| Formula | Space group | Theory | Result |
|---|---|---|---|
| Sc3NbCo4 | I4/mmm | r2SCAN | resistivity times mean free path along worst axis 20.6 ×10⁻¹⁶ Ω m²; spin polarisation of current 41 % |
| Pd2Ag4Au5 | C2/m | r2SCAN | mean Bader charge (Pd) -0.04 e; mean Bader charge (Ag) 0.19 e; mean Bader charge (Au) -0.14 e |
| Y4MgMn3O12 | P-1 | r²SCAN+U | Curie temperature 146 K; mean field temperature 270 K; Curie Weiss temperature 260 K; magnon bandwidth 79 meV; spin wave stiffness 65 meV Å²; exchange stiffness 1.3 pJ/m |
| Au2In3 | P6_3/mmc | r2SCAN | permittivity at 633 nm (ε1) -22; permittivity at 633 nm (ε2) 31 |
| GaIrS3 | P2_1/m | r²SCAN+rVV10 | shear modulus 24.9 GPa; Young's modulus 63.2 GPa; Poisson ratio 0.27; density 5.94 g/cm³; hydrostatic bulk modulus 34.2 GPa; universal anisotropy index 4.1 |
| FeRh3Ir | P2_1/m | r2SCAN | volume 13.6 Å³/atom |
| C6H6Cl2CuN4 | P-1 | HSE06 | calculated band gap 3.16 eV |
| Zr6N5 | C2/m | r2SCAN | shear modulus 125 GPa; Young's modulus 316 GPa; Poisson ratio 0.27; density 7.06 g/cm³; hydrostatic bulk modulus 226 GPa; universal anisotropy index 0.09 |